| compound | space group | theory | result |
|---|---|---|---|
| Nd2Fe2O3Se2 | I4/mmm | r²SCAN | elastic stiffness constant C11 196 GPa; elastic stiffness constant C12 81.8 GPa; elastic stiffness constant C13 56.8 GPa; elastic stiffness constant C33 94.2 GPa; elastic stiffness constant C44 40.6 GPa; elastic stiffness constant C66 65.9 GPa |
| AlMg2Ba | Cmcm, orthorhombic | r²SCAN | elastic stiffness constant C11 63.4 GPa; elastic stiffness constant C12 19.5 GPa; elastic stiffness constant C13 22.9 GPa; elastic stiffness constant C22 44.6 GPa; elastic stiffness constant C23 6.9 GPa; elastic stiffness constant C33 52.1 GPa |
| YCu3P2 | P-3m1 | r²SCAN | elastic stiffness constant C11 228 GPa; elastic stiffness constant C12 93.5 GPa; elastic stiffness constant C13 75.4 GPa; elastic stiffness constant C33 168 GPa; elastic stiffness constant C44 32.3 GPa; elastic stiffness constant C14 45.8 GPa |
| ordered Cd0.5Zn0.5O | Cmc2_1, orthorhombic | r²SCAN | elastic stiffness constant C11 222 GPa; elastic stiffness constant C12 81.9 GPa; elastic stiffness constant C13 105 GPa; elastic stiffness constant C22 165 GPa; elastic stiffness constant C23 127 GPa; elastic stiffness constant C33 224 GPa |
| Rb4CuSi2O7 | P-1 | r²SCAN | elastic stiffness constant C11 58.4 GPa; elastic stiffness constant C12 30.3 GPa; elastic stiffness constant C13 20.5 GPa; elastic stiffness constant C22 60.2 GPa; elastic stiffness constant C23 34.8 GPa; elastic stiffness constant C33 63.4 GPa |
| Pd2Ca2Sb | C2/c, monoclinic | r²SCAN | elastic stiffness constant C11 109 GPa; elastic stiffness constant C12 54.3 GPa; elastic stiffness constant C13 52.5 GPa; elastic stiffness constant C22 94.6 GPa; elastic stiffness constant C23 58.9 GPa; elastic stiffness constant C33 96.9 GPa |
| NiZrHfSi2 | C2/m, monoclinic | r²SCAN | elastic stiffness constant C11 246 GPa; elastic stiffness constant C12 138 GPa; elastic stiffness constant C13 134 GPa; elastic stiffness constant C22 259 GPa; elastic stiffness constant C23 109 GPa; elastic stiffness constant C33 259 GPa |
| ZnCo5 | C2/m, monoclinic | r²SCAN | elastic stiffness constant C44 65.9 GPa; elastic stiffness constant C55 120 GPa; elastic stiffness constant C66 140 GPa; elastic stiffness constant C15 -55.8 GPa; elastic stiffness constant C25 22.4 GPa; elastic stiffness constant C35 35.6 GPa |